C3H5N5O3Zn in Cc
functional: r2SCAN and r2SCAN+rVV10
largest ωLO among the polar modes: 3462 cm-1

SrSc2O4 in Cmcm
functional: r2SCAN
distance to the convex hull: 32 meV atom⁻¹
cohesive energy Ec: 6.65 eV per atom
density ρ: 4.56 g cm⁻³
measured: SrSc2O4 (Pnma): density 4.59 g/cm³

HfRuIrGa in F-43m, at 600 K
functional: r2SCAN
phonon frequency below which 50% of the heat is carried: 90 cm-1
phonon frequency below which 90% of the heat is carried: 169 cm-1

Ag2In2SeS3 in C2
functional: r2SCAN+rVV10 and r2SCAN
Fröhlich α (electrons): 0.322
polaron binding energy for electrons: 9.5 meV
effective mass of the electron polaron: 0.12 mₑ
Fröhlich coupling constant α for holes: 0.668
binding energy E_pol of a hole polaron: 20 meV
averaged LO-phonon energy ELO: 30 meV

ordered Hf0.2Zr0.8C in I4/mmm
functional: r2SCAN
room-temperature resistivity: 19.0 micro-ohm cm

C10H10Br4MnN2 in C2/c
functional: r2SCAN+rVV10 and HSE06
centre of the most intense infrared absorption band: 3248 cm-1
intensity of the strongest IR band: 3684 km/mol
total integrated IR intensity: 7641 km/mol
largest ωLO among the polar modes: 3270 cm-1

delafossite AgScO2 in R-3m
functional: r2SCAN
specific heat at constant volume at 298 K: 0.433 J/g·K

ThP in Fm-3m
functional: r2SCAN
Tc assuming an effective Coulomb repulsion μ* of 0.10: 0.37 K
Tc assuming an effective Coulomb repulsion μ* of 0.16: 0.00 K